We ran AM05 on Ba2AuAg3Pb4 [P-4m2] and found that its density of states within about 0.2 eV of the Fermi level is 0.511 states/eV per atom. When Hg2CdTe3 [I4/mmm] is calculated with DFT-LDA, the density of states within about 0.2 eV of the Fermi level is 0.540 states/eV per atom.